Computed values

| formula | space group | measured | theory | remark | formation enthalpy [eV per atom] |
|---|---|---|---|---|---|
| BaAsP2 | P-1, no. 2 | - | PET-OMat-S (machine-learned potential) | - | -0.64 |
| In4AlAsSb4 | Imm2, no. 44 | - | DFT-PBEsol | - | -0.09 |
| Pb3Sn3Se2Te4 | C2/m, no. 12 | - | MS-B86bl | doubtful: it includes the strain energy of another functional's geometry | -0.34 |
| Cs3K2RbS6 | Imm2, no. 44 | - | DFT-PBEsol | - | -0.96 |
| IrCoPtAl | P4mm, no. 99 | - | DFT-PBEsol | - | -0.43 |
| VFe2S4 | Pm, no. 6 | - | PET-OMat-S (machine-learned potential) | - | -0.57 |
| CdHg2Se3 | Cc, no. 9 | - | DFT (LDA) | doubtful: it includes the strain energy of another functional's geometry | -0.30 |
| AuCuSeS3 | P21/m, no. 11 | - | DFT-r2SCAN | - | -0.11 |
| K2NaGa3Te6 | C2/m | - | DFT-r2SCAN | - | -0.58 |
| NbNi3 | P63/mmc, no. 194 | NbNi3 (δ): formation enthalpy -130 kJ/mol, or -0.33 eV/atom | DFT-r2SCAN | - | -0.27 |
| CaCuCl4 | I4/mcm | - | PET-OMat-S (machine-learned potential) | - | -1.58 |
| HfNb2Si2 | P4/mbm, no. 127 | - | PET-OMat-S (machine-learned potential) | - | -0.73 |
| TaTi2O6 | P42/mnm, no. 136 | - | SevenNet-l3i5 (machine-learned potential) | - | -2.94 |
| ZrIr2Cu | P4/mmm | - | vdW-DF-cx | doubtful: it includes the strain energy of another functional's geometry | -0.56 |
| BaSr2In3 | P4/mmm, no. 123 | - | DFT (LDA) | doubtful: it includes the strain energy of another functional's geometry | -0.45 |
| Ag2Cu3 | R-3m, no. 166 | - | r²SCAN+D4 | - | 0.12 |
| RuCu4Au4 | I4/mmm, no. 139 | - | DFT-HSE06 | doubtful: it includes the strain energy of another functional's geometry | 0.13 |
| Sn3TeSe3 | P21/m | - | MACE-MPA-0 (machine-learned potential) | - | -0.33 |
| HfAg3 | P4/nmm | - | r²SCAN+rVV10+SOC | doubtful: it includes the strain energy of another functional's geometry | -0.02 |
| Nb2Se | C2/m, no. 12 | - | r²SCAN+SOC | doubtful: it includes the strain energy of another functional's geometry | -0.62 |
| Ta2Ni2GeSi | Pmc21, no. 26 | - | DFT-PBEsol | - | -0.63 |
| MgZn3S3Te | Pm | - | BLYP | doubtful: it includes the strain energy of another functional's geometry | -1.02 |
| YSc3Rh4Te4 | P-43m, no. 215 | - | SCAN | doubtful: it includes the strain energy of another functional's geometry | -1.25 |
| Ti4PdS8 | I-4m2 | - | DFT-PBEsol | - | -1.26 |